Crystal & Case & Method & Remark & Log10 of the reaction probability per collision from the gas (300 °C, if the layer doesn't block it) \\
\hline
surface reaction CH$_3$CH(CH$_3$)OH_ads → CH$_3$CH(CH$_2$)OH_ads + H_ads on Ir(111) with 2.9 × 10¹⁴ cm⁻² of preadsorbed PF$_3$ & 1.03 nm² cell & harmonic transition-state theory on r2SCAN+rVV10//rev-vdW-DF2 & the same calculation in rev-vdW-DF2 missed its lab check on clean surfaces' barriers; any barrier to entering the layer is left out; may be too fast, as any rise to the separated fragments isn't counted & -0.3 \\